First-principles data

ZrHf2Sc9 (Immm, no. 71), ε_[010] = -2.25%, uniaxial by DFT-PBEsol => mean atomic volume 22.5 Å³/atom
PbIn2CaI3Br3 (P1, no. 1) by DFT-r2SCAN => static ε_r 17.8